First-principles data

the dissociation of adsorbed CH₃OH into CH₃O* and H* on Rh(211) bearing 1.7 hexafluoroacetylacetonate per nm² (1.78 nm² cell, hfac: hexafluoroacetylacetonate) was studied in rev-vdW-DF2 (remark: this method missed its lab check on clean surfaces' barriers; the layer has a lower arrangement that the search missed; the search may have missed a lower arrangement of the layer), where its Ea from the adsorbed reactant equals 1.03 eV and its Ea,rev (from separately adsorbed products) equals 1.17 eV.

the reaction Ru(Me-amd)2(CO)2* → Ru(Me-amd)2(CO)* + CO* on Ru(10-15) precovered with 5.9 Al per nm² (1.69 nm² cell, Me-amd: N,N'-dimethylacetamidinate) was studied in RPBE//rev-vdW-DF2 (remark: only an estimate, as no saddle converged; further bonds break past the saddle), where its Ea from the adsorbed reactant equals 0.27 eV and its ETS − E(gas-phase reactant) equals -0.76 eV.